With r2SCAN+D3(BJ), we obtain for an ultrathin sheet of In6Ga2TeSe7 (space group Cm) (1 layer) (remark: doubtful) an E_vac − E_CBM of 4.05 eV.
Calculations on the PbCuF4 (010) surface (space group C2/m) (11.5 Å film) with r2SCAN (remark: doubtful: the cells may differ in a second way, such as a distortion that only some of them made, so their differences needn't come from the stated change) yield an E_vac − E_CBM of 6.12 eV.
With LDA, we obtain for the CdZn2SSe2 (100) surface (space group I-4m2) (10.0 Å film) an E_vac − E_CBM of 4.17 eV.
With AM05, we obtain for the MgHg2ZnS4 (11-20) surface (space group R3m) (10.1 Å film) an E_vac − E_CBM of 4.09 eV.
With HISS, we obtain for a (110) film of MgF2 (about 10 Å thick, with H for the outermost F) an E_vac − E_CBM of 1.57 eV.
Calculations on the ScSeS (001) surface (space group C2/m) (10.1 Å film) with r2SCAN yield an E_vac − E_CBM of 4.13 eV.
Calculations on a sheet of Bi2Sb2S3Te3 with HSE12 yield an E_vac − E_CBM of 4.80 eV.
With r2SCAN, we obtain for the (110) surface of La3NPSb (space group P21/m) (11.5 Å film) an E_vac − E_CBM of 2.93 eV.
With HSEsol, we obtain for the NaCaCoH6 (110) surface (space group F-43m) (7.3 Å film) an E_vac − E_CBM of 2.17 eV.
Calculations on the (010) surface of CaSn2Se3 (space group C2/m) (12.7 Å film) with HSE06 yield an E_vac − E_CBM of 4.17 eV.
Calculations on an ultrathin sheet of ScSb5Se6Te3 (space group Cm) (2 layers) with TM (remark: doubtful) yield an E_vac − E_CBM of 3.80 eV.
Calculations on a sheet of GeAsSe (space group C2/m) (3 layers) with r2SCAN+D3(BJ) yield an E_vac − E_CBM of 4.20 eV.